Computed values

| Crystal | Case | Method | Remark | Result |
|---|---|---|---|---|
| substrate-free ZrO₂ film with a thickness of 12 cation layers, cut parallel to the (101) plane of the polar Pca21 crystal | polar along c, F⁻ addition (positive face) paired with O-to-F exchange (negative face), 1 of each per cell, in-plane area 37 Å² | one-shot HSE06 on r2SCAN+rVV10 orbitals and geometries | not checked against measurements; rough, as the bare film leaves this phase | reaction energy per pair of surface charges added to the bare film, consuming HF and releasing H₂O (negative = favorable) -3.711 eV |
| a free-standing (001) film of 6 cation layers cut from polar orthorhombic (Pca21) HfO2 | polar axis c, with 2 NH3 taken up on each face per 26 Å² cell, faces named by its polarization as cut | r2SCAN on r2SCAN+rVV10 geometries | not checked against measurements; the film left that phase as it relaxed, and what it became depends on the search; rough, as the bare film leaves this phase | total-energy change on adsorption per NH₃ added to the pristine slab (negative if stabilizing) -0.851 eV |
| substrate-free Hf₀.₅Zr₀.₅O₂ film with a thickness of 12 cation layers, cut parallel to the (001) plane of the polar Pca21 crystal | P ∥ c, alternating Hf/Zr planes, 2 H₂O(ads) per face and 1 H⁺ moved (P+ face → P− face) per 26 Å² | r2SCAN on r2SCAN+rVV10 geometries | not checked against measurements; rough, as the bare film leaves this phase | ΔE_ads per cell for H₂O on the clean film (negative for exothermic adsorption) -6.412 eV |